Simulation summary

Experiment gives In2 O3 (cubic bixbyite, Ia-3) a band gap of 2.9 eV (indirect).
Task: estimate the DFT-r2SCAN result for In2 O3 in R-3, no. 148.
Answer: non-SOC r2SCAN band gap 1.81 eV

Task: estimate the DFT-r2SCAN result for Au1 N1 Sc1 Zr2 in P4/mmm, no. 123.
Answer: interband ε2 at 3 eV 9.4 and interband ε2 at 5 eV 7.9